Simulation summary

| Crystal | Space group | Case | Theory | Result | experiment |
|---|---|---|---|---|---|
| Li3Be3As2P | Cmcm | - | HSE | calculated Eg^dir 2.18 eV | - |
| ZrO2 | P42/nmc | temperature: 300, grain: 20 | HSE | largest eigenvalue of the κl tensor at 300 K (HSE06 + BTE) 5.16 W/m-K; direction-averaged LTC in the isotopically pure limit at 300 K (phonon BTE at the HSE06 level) 4.73 W/m-K; fraction of the scattering of heat-carrying phonons arising from four-phonon (4ph) processes in an HSE06 Boltzmann transport calculation at 300 K 13.0 %; phonon mean-free-path at a normalised accumulated thermal conductivity of 0.5 at 300 K (Peierls–Boltzmann equation, HSE06) 2.2 nm; a-axis lattice thermal conductivity at 300 K (BTE, HSE06) 5.16 W/m-K; κ_lat along the b axis at 300 K from the phonon Boltzmann equation in HSE06 5.16 W/m-K | thermal conductivity = 2.3 W/(m K) (TZP ceramic) |
| orthorhombic scandium gallium nitride ScGaN2 | Pmc2_1, no. 26 | - | r2SCAN, for one domain at 0 K | absolute c-axis piezoelectric strain coefficient d33 29.9 pC/N | - |
| rhombohedral NaLiYScSeS3 | R-3m, no. 166 | - | r²SCAN | rigidity modulus 34 GPa; Young modulus 83 GPa | - |
| orthorhombic Pd-Zn compound Pd9Zn10 | Immm, no. 71 | - | r²SCAN | ΔHf -0.57 eV/atom | - |
| cubic Li-Ti-Pt-Ga compound LiTiPtGa | F-43m, no. 216 | - | HSE | magnetization M 0.00 μ_B/atom | - |
| hexagonal lithium palladium germanide LiPdGe | P6_3/mmc, no. 194 | - | r2SCAN, harmonic | r2SCAN wavenumber of the lowest Γ-point optical phonon (negative when imaginary) -7 cm-1; max. phonon frequency at q = 0 (r2SCAN, without NAC) 421 cm-1; lowest cell-doubling phonon frequency (r2SCAN, negative if imaginary) 37 cm-1; highest phonon frequency calculated with r2SCAN 434 cm-1 | - |
| monoclinic KAsS2 | C2/c, no. 15 | temperature: 300 | Boltzmann equation in PET-MAD, on a structure that the potential relaxed and DFT didn't | mean frequency-normalised phonon linewidth at 300 K from MLIP-based Boltzmann transport 9.72 % | - |